crystal, symmetry, case, functional, remark, result, experimental value
B2 PdCu, -, -, r2SCAN meta-GGA, -, B0 174 GPa, -
Co1 Fe2 Sn1, "F-43m, no. 216", Pb at infinite dilution, r2SCAN meta-GGA, -, Pb solution enthalpy 1.30 eV; enthalpy of solution of Pb at saturation 1.30 eV; change in supercell volume due to one Pb atom 3.8 Å³, -
O6 Sn2 Zr1, "P-31m, no. 162", neutral V_Zr, r2SCAN meta-GGA, -, change in total supercell magnetisation on introducing a vacancy 2 Bohr magnetons, -
CaAl2O4, P21/m, -, r2SCAN+rVV10, -, E_form -3.4 eV per atom, CaAl2O4 (P21/c): formation enthalpy = -2327 kJ/mol (298 K)
(210) Hf1 Sn1 surface, "P213, no. 198", -, r2SCAN meta-GGA, -, surface energy γ 1.3 J/m^2, -
columbite TiO2, -, -, HSE06 hybrid DFT, -, magnetization M 0.0 μ_B/atom, -
La2 O1, "P4/mmm, no. 123", -, r2SCAN meta-GGA, -, volume 23 Å3/atom, -
(010) Ag2 Sb1 Se3 surface, "Pnma, no. 62", -, r2SCAN meta-GGA, "on (010), next to Ag and Se", kinetic barrier to dissociative adsorption of H2 gas with the r2SCAN meta-GGA 1.026 eV; transition-state energy ETS for dissociative adsorption of H2 (r²SCAN) 1.03 eV, -
As2 Ba1 Mn2, "I4/mmm, no. 139", -, r2SCAN meta-GGA, -, B0 50 GPa, -
Ag8 Ge4 Hg3 Mn1 O16, "Imm2, no. 44", -, r2SCAN meta-GGA, the magnetic order is undecided, magnetization M 0.1 μ_B/atom, -
cubic BaZrO3, Pm-3m, (110) surface, r2SCAN meta-GGA, -, surface energy γ 1.4 J/m^2, -
Co2 O14 P4 Si1, "C2/c, no. 15", -, r2SCAN+U, -, E_form -2.4 eV per atom, -
O5 Sc2 Ti1, "Cmc21, no. 36", V_Ti, "the study of a defect (r2SCAN, against HSE06's band edges)", -, "formation energy of the defect with the Fermi level at mid-gap, under growth conditions that favour it 5.32 eV", -
(201) Ag1 Pd2 Pr2 surface, "P4/mbm, no. 127", -, r2SCAN meta-GGA, -, surface energy γ 0.9 J/m^2, -
Pb3(PO4)2, C2/c, -, HSE06 hybrid DFT, -, calculated energy gap 4.6 eV, -
Mg1 Ni4 O8, "R-3m, no. 166", -, r2SCAN meta-GGA, -, modulus of elasticity in shear 72 GPa; elastic modulus (E) 180 GPa, -
Ba1 Bi1 K1 O6 W1, "F-43m, no. 216", -, "r2SCAN+rVV10, without spin-orbit coupling, averaged at 300 K, over all directions", -, average effective mass of holes 0.34 m₀, -
hexagonal InGaO3, "P63/mmc, no. 194", -, r2SCAN+rVV10, -, E_form -2.0 eV per atom, -
O8 Sn1 Ti3, "Immm, no. 71", Al_Ti, "derived from HSE06, and from the study of a defect (r2SCAN, against HSE06's band edges)", -, ΔE between dopant acceptor level EA and nearest band edge 0.38 eV, -
orthorhombic CaTiO3, "Pnma, no. 62", -, "r2SCAN+rVV10, without spin-orbit coupling, over all directions", -, me* 0.92 m₀, -
Cu1 La1 Pb1 S3, "Pnma, no. 62", -, r2SCAN+rVV10, -, E_form -1.4 eV per atom, -
V3Ga2C, P4132, interstitial Mg, r2SCAN meta-GGA, with one V atom pushed out of its site, voltage for inserting one magnesium atom -3.37 V; change in cell volume induced by one extra magnesium atom 24.0 Å³, -
Cd2 O7 Ta2, "Fd-3m, no. 227", -, DD-r2SCANH with spin-orbit coupling, -, calculated energy gap 4.2 eV, band gap = 3.35 eV
(112) Ga1 Si7 Ti4 surface, "I-4m2, no. 119", -, r2SCAN meta-GGA, -, surface energy γ 1.8 J/m^2, -